DFT results

Within r2SCAN, CaAu<sub>2</sub>Sn intermetallic (space group Fm-3m) is found to have a Re ε<sub>r</sub> at 633 nm wavelength of -19 and an imaginary dielectric function ε<sub>2</sub>(633 nm) of 9.1. Within r2SCAN, SrCoZn<sub>3</sub> intermetallic (space group Pm-3m) is found to have a Re ε<sub>r</sub> at 633 nm wavelength of -2.7 and an imaginary dielectric function ε<sub>2</sub>(633 nm) of 18. Pd3BiSb (space group C2/m) was studied in r2SCAN, where its Re ε<sub>r</sub> at 633 nm wavelength equals -7.8 and its imaginary dielectric function ε<sub>2</sub>(633 nm) equals 17. MgPd2Te (space group P4/mmm) was studied in r2SCAN, where its Re ε<sub>r</sub> at 633 nm wavelength equals -1.4 and its imaginary dielectric function ε<sub>2</sub>(633 nm) equals 11. YZnSn<sub>2</sub> intermetallic (space group P4/mmm) was studied in r2SCAN, where its Re ε<sub>r</sub> at 633 nm wavelength equals -13 and its imaginary dielectric function ε<sub>2</sub>(633 nm) equals 19. Pt<sub>5</sub>In intermetallic (space group Cmmm) was studied in r2SCAN, where its Re ε<sub>r</sub> at 633 nm wavelength equals -11 and its imaginary dielectric function ε<sub>2</sub>(633 nm) equals 28. alpha-Zr (space group P6<sub>3</sub>/mmc) was studied in r2SCAN, where its Re ε<sub>r</sub> at 633 nm wavelength equals -4.5 and its imaginary dielectric function ε<sub>2</sub>(633 nm) equals 30. RuGa intermetallic (space group C2/m) was studied in r2SCAN, where its Re ε<sub>r</sub> at 633 nm wavelength equals -0.43 and its imaginary dielectric function ε<sub>2</sub>(633 nm) equals 27. Rh<sub>2</sub>CuAl<sub>8</sub> intermetallic (space group C2/m) was studied in r2SCAN, where its Re ε<sub>r</sub> at 633 nm wavelength equals 0.66 and its imaginary dielectric function ε<sub>2</sub>(633 nm) equals 24. Sc<sub>4</sub>CSb<sub>2</sub>N (space group P-3m1) was studied in r2SCAN, where its Re ε<sub>r</sub> at 633 nm wavelength equals -1.8 and its imaginary dielectric function ε<sub>2</sub>(633 nm) equals 11. Within r2SCAN, BaPd5 (space group P6/mmm) is found to have a Re ε<sub>r</sub> at 633 nm wavelength of -7.5 and an imaginary dielectric function ε<sub>2</sub>(633 nm) of 18. Within r2SCAN, Y<sub>8</sub>CoIr<sub>2</sub> intermetallic (space group C2/m) is found to have a Re ε<sub>r</sub> at 633 nm wavelength of -0.28 and an imaginary dielectric function ε<sub>2</sub>(633 nm) of 16. Within r2SCAN, CaYPtCu (space group F-43m) is found to have a Re ε<sub>r</sub> at 633 nm wavelength of -3.6 and an imaginary dielectric function ε<sub>2</sub>(633 nm) of 8.2. Within r2SCAN, LaPt<sub>5</sub> intermetallic (space group P6/mmm) is found to have a Re ε<sub>r</sub> at 633 nm wavelength of -6.1 and an imaginary dielectric function ε<sub>2</sub>(633 nm) of 26. Within r2SCAN, Y<sub>2</sub>Pt<sub>3</sub>AuSn<sub>4</sub> intermetallic (space group P-4m2) is found to have a Re ε<sub>r</sub> at 633 nm wavelength of 2.1 and an imaginary dielectric function ε<sub>2</sub>(633 nm) of 17. Hf<sub>2</sub>Ru<sub>3</sub>Sn intermetallic (space group P4/mmm) was studied in r2SCAN, where its Re ε<sub>r</sub> at 633 nm wavelength equals 11 and its imaginary dielectric function ε<sub>2</sub>(633 nm) equals 19.